Simulation summary

zinc blende InP (F-43m, no. 216), Zn-for-In substitution by DD-RSH-CAM → minimum Zn–P interatomic distance in charge state -1 2.42 Å, Zn off-site displacement, q = -1 0.02 Å
zinc-blende AlP (F-43m), interstitial Zn by DD-RSH-CAM (remark: this charge state isn't settled) → minimum Zn–P interatomic distance in charge state +2 2.39 Å, minimum Zn–P interatomic distance in charge state +1 2.42 Å, minimum Zn–Al interatomic distance in charge state 0 2.51 Å